## monoclinic ZrO₂, pair made of La on the Zr site and Hf on the Zr site, charge 0, spin 1/2, about C1 symmetry, nucleus: Zr with 7 O at 2.04 to 2.25 Å, 3.19 Å from the atom with the most spin
hybrid DFT (HSE06) results
remark: a lower, rearranged state exists; the isotropic part is numerically unsure by about 3 MHz; the isotropic part lacks core polarization
⁹¹Zr principal hyperfine coupling constant of smallest magnitude: 4.37 MHz
intermediate-magnitude principal value of the ⁹¹Zr hyperfine tensor: 4.49 MHz
⁹¹Zr principal hyperfine coupling constant of largest magnitude: 4.90 MHz

## HfZrO4 (space group Pc), Al on Zr's site next to interstitial H, polar orthorhombic phase, Hf and Zr in alternate (001) planes, charge -1, spin 1/2, about C1 symmetry, nucleus: Zr with 7 O at 2.09 to 2.48 Å, with the most spin
hybrid DFT (HSE06) results
remark: hardly checked against measurements for such a metal; this charge is never the stable one; much of the isotropic part may be the PAW potential's error; the isotropic part is numerically unsure by about 3 MHz; the orbital term is left out, and may be large; the isotropic part lacks core polarization
⁹¹Zr principal hyperfine coupling constant of smallest magnitude: 46.1 MHz
intermediate-magnitude principal value of the ⁹¹Zr hyperfine tensor: 75.9 MHz
⁹¹Zr principal hyperfine coupling constant of largest magnitude: 95.6 MHz

## ZrSiO4 (space group I41/amd), F on O's site next to P on Si's site, charge -1, spin 1/2, about C1 symmetry, nucleus: Zr with 7 O at 2.14 to 2.33 Å and 1 F at 2.18 Å, with the most spin
hybrid DFT (HSE06) results
remark: hardly checked against measurements for such a metal; this charge is never the stable one; much of the isotropic part may be the PAW potential's error; the isotropic part is numerically unsure by about 3 MHz; the orbital term is left out, and may be large; the isotropic part lacks core polarization
⁹¹Zr principal hyperfine coupling constant of smallest magnitude: 39.2 MHz
intermediate-magnitude principal value of the ⁹¹Zr hyperfine tensor: 62.6 MHz
⁹¹Zr principal hyperfine coupling constant of largest magnitude: 86.5 MHz